First-principles data

Compound	Symmetry	Case	Method	Mean density of states in a window of roughly ±0.2 eV centred on E_F [states/eV per atom]	DOS spin polarization near E_F [%]	Highest spin magnetic moment among all atomic sites [Bohr magnetons]
ErTeBr	Pmmn	on the lattice of ErSeBr	rVV10	1.954	-91.11	2.682
CrF6Tl2	P-3m1, #164	-	LDA	0.685	100	1.878